InSb (F-43m) with Se on 6.25% of the Sb sites (9.0×10²⁰ cm⁻³), periodic array of neutral dopants, at the undoped r2SCAN+rVV10 lattice, no spin-orbit coupling / LAK on r2SCAN geometries (remark: not checked against measurements) / impurity scattering potential for electrons (rms matrix element times cell volume) at q = 0.96 Å⁻¹ and 0.72 eV from the conduction band edge 94 eV Å³
Zn2SnO4 (P4122):Si_Sn 12.5%, 1.5×10²¹ cm⁻³, periodically repeated neutral dopants, lattice constants fixed at the undoped r2SCAN values, no SOC / TASK on r2SCAN geometries (remark: not checked against measurements) / impurity scattering potential for electrons (rms matrix element times cell volume) at q = 0.81 Å⁻¹ and 1.69 eV from the conduction band edge 50 eV Å³
MgZnO2, Pmc2₁ phase, with 6.25% of Zn replaced by Nb (1.3 × 10^21 cm^-3), long-range-ordered alloy, regularly spaced neutral dopants, constrained to the pristine r2SCAN cell, no SO coupling / TASK on r2SCAN geometries (remark: not checked against measurements) / impurity scattering potential for electrons (rms matrix element times cell volume) at q = 0.74 Å⁻¹ and 1.26 eV from the conduction band edge 66 eV Å³
Al-doped InP (F-43m, 6.25% of In sites substituted, 1.2×10²¹ cm⁻³), neutral dopants in a periodic supercell, lattice constants fixed at the undoped r2SCAN+rVV10 values, without SOC / DFT-r2SCAN (remark: not checked against measurements) / impurity scattering potential for electrons (rms matrix element times cell volume) at q = 1.07 Å⁻¹ and 0.81 eV from the conduction band edge 14 eV Å³
Ti-doped GaN (P63mc, 2.78% of Ga sites substituted, 1.2×10²¹ cm⁻³), periodic charge-neutral dopants, lattice of the undoped crystal from r2SCAN, site point group m, no spin-orbit coupling / TASK on r2SCAN geometries (remark: not checked against measurements; another form is close in energy, and other methods may prefer it; dopant states pin the Fermi level, so the carrier count is an estimate) / impurity scattering potential for electrons (rms matrix element times cell volume) at q = 0.61 Å⁻¹ and 1.21 eV from the conduction band edge 40 eV Å³
2H-MoS2 (P63/mmc) with Se on 6.25% of the S sites (2.3×10²¹ cm⁻³), bulk layered crystal, periodic array of neutral dopants, at the undoped r2SCAN+rVV10 lattice, no spin-orbit coupling / LAK on r2SCAN+rVV10 geometries (remark: not checked against measurements) / impurity scattering potential for electrons (rms matrix element times cell volume) at q = 1.14 Å⁻¹ and 0.02 eV from the conduction band edge 5 eV Å³
Ti-doped ZnO (P63mc, 6.25% of Zn sites substituted, 2.6×10²¹ cm⁻³), periodic charge-neutral dopants, lattice of the undoped crystal from r2SCAN, site point group m, no spin-orbit coupling / DFT-r2SCAN (remark: not checked against measurements; another form is close in energy, and other methods may prefer it) / impurity scattering potential for electrons (rms matrix element times cell volume) at q = 0.60 Å⁻¹ and 1.05 eV from the conduction band edge 20 eV Å³
InGaZnO4 (R3m) doped with tungsten to 7.7×10²⁰ atoms/cm³ (6.25% of the gallium sites), Ga and Zn in separate layers, periodic neutral dopants, undoped r2SCAN lattice, site symmetry 3m, no SOC / DFT-r2SCAN (remark: not checked against measurements; another form is close in energy, and other methods may prefer it) / impurity scattering potential for electrons (rms matrix element times cell volume) at q = 0.60 Å⁻¹ and 1.09 eV from the conduction band edge 36 eV Å³